{"compound": "MgCd₂Zn₄Te₇", "space_group": "No. 160", "system": "ε_biax = +1.5% in the (0001) plane, all other strains zero", "method": "HSE06", "theoretical band gap E_g [eV]": 1.7}
{"compound": "VMoPt₄", "space_group": "No. 47", "method": "MACE-MPA-0 (machine-learned potential)", "remark": "without LO-TO splitting", "highest-frequency Γ mode without LO–TO splitting [1/cm]": 217}
{"compound": "Li2AlGaSe4", "space_group": "I-4", "method": "r2SCAN0", "theoretical direct gap E_g,dir [eV]": 4.574, "median energy of optical transitions [eV]": 7.945}
{"compound": "MnP-type zirconium monotelluride", "space_group": "No. 62", "system": "under +1.5% shear between [010] and [001]", "method": "PET-MAD-S 1.6 (machine-learned potential)", "strain energy per atom [meV per atom]": 0.687, "shear stress component [GPa]": 0.570}
{"compound": "Sc5Ru4In", "space_group": "P4/mmm", "method": "r2SCAN-L", "E_f [eV per atom]": -0.6}
{"compound": "MgCdPb2O4", "space_group": "Pmm2", "system": "on the lattice of MgCdSn2O4", "method": "r2SCAN+D3(BJ)", "threshold energy for strong absorption (10 per micrometer) [eV]": 1.762, "reflectance (589 nm) [%]": 27.28, "n(589 nm)": 2.945, "imaginary part of the refractive index at 589 nm": 0.798, "n(193 nm)": 1.592, "imaginary part of the refractive index at 193 nm": 1.086}
{"compound": "Ti₉Mn₃CN₂", "space_group": "No. 164", "method": "r²SCAN", "volume [Å³/atom]": 14}
{"compound": "Li5HF4", "space_group": "R-3m", "system": "+4.5% biaxial strain in the (0001) plane", "method": "HSE06", "theoretical direct gap E_g,dir [eV]": 6.901, "m_h* (harmonic average over directions) [mₑ]": 1.538, "strain energy per atom [meV per atom]": 14.19, "direction-averaged in-plane stress σ_ip (positive for tension) [GPa]": 6.244}